DFT results

At the r²SCAN+DMFT at 600 K with a fixed double counting level, D019 Co3Pt (double counting: fixed, bands: r2scan, kelvin: 600) shows a change in resistivity ρ on lowering the assumed scattering rate from Γ to Γ/10 of 25 % and a κe(600 K) from paramagnetic DMFT of 32.5 W/mK.
At the r²SCAN+DMFT at 600 K with a fixed double counting level, Fe3Al (I4/mmm) (double counting: fixed, bands: r2scan, kelvin: 600) shows a change in resistivity ρ on lowering the assumed scattering rate from Γ to Γ/10 of 8 %, a paramagnetic PF (DMFT, 600 K) of 1.1 μW/(cm K²) and a κe(600 K) from paramagnetic DMFT of 8.9 W/mK.
According to r²SCAN+DMFT at 600 K with U = 4 eV, Mg2IrTcO6 (Pc) (u: 4.0, double counting: following, bands: r2scan, kelvin: 600) has a change in resistivity ρ on lowering the assumed scattering rate from Γ to Γ/10 of 54 %.
At the r²SCAN+DMFT at 600 K with a fixed double counting level, Fe3Zn (Fm-3m) (double counting: fixed, bands: r2scan, kelvin: 600) shows a change in resistivity ρ on lowering the assumed scattering rate from Γ to Γ/10 of 8 %, a paramagnetic PF (DMFT, 600 K) of 0.6 μW/(cm K²) and a κe(600 K) from paramagnetic DMFT of 9.7 W/mK.
At the r²SCAN+DMFT at 600 K with a fixed double counting level, ScMnCo4Al2 (R-3m) shows a change in resistivity ρ on lowering the assumed scattering rate from Γ to Γ/10 of 23 %, a paramagnetic PF (DMFT, 600 K) of 1.2 μW/(cm K²) and a κe(600 K) from paramagnetic DMFT of 6.5 W/mK.
At the r²SCAN+DMFT at 600 K with a fixed double counting level, Ti6Fe7 (R-3) (double counting: fixed, bands: r2scan, kelvin: 600) shows a change in resistivity ρ on lowering the assumed scattering rate from Γ to Γ/10 of 55 %.
At the r²SCAN+DMFT at 600 K with a fixed double counting level, V3Co20B6 (Fm-3m) (double counting: fixed, bands: r2scan, kelvin: 600) shows a change in resistivity ρ on lowering the assumed scattering rate from Γ to Γ/10 of 43 % and a κe(600 K) from paramagnetic DMFT of 14.0 W/mK.
According to r²SCAN+DMFT at 600 K with a fixed double counting, Hf2TaCo20B6 (Fm-3m) (double counting: fixed, bands: r2scan, kelvin: 600) has a change in resistivity ρ on lowering the assumed scattering rate from Γ to Γ/10 of 38 % and a κe(600 K) from paramagnetic DMFT of 13.0 W/mK.